First-principles data

* rock salt ScAs, (111) surface plane, half a layer of Sc termination above As: r2SCAN outer atoms move out from slab middle (Sc) -0.50 Å